* monoclinic ZrO2, complex formed by a F-for-O substitution and a Sr-for-Zr substitution (F_O–Sr_Zr), charge 0, spin 1/2, on the O site with 3 Zr at a mean 2.09 Å, about C1 symmetry, nucleus: Zr with 7 O at 2.04 to 2.31 Å, 3.94 Å from the atom with the most spin: DD-PBE0 on HSE06 geometries (remark: this charge is never the stable one; the isotropic part lacks core polarization) ⁹¹Zr anisotropic hyperfine coupling constant b (A∥ = a + 2b) -3.96 MHz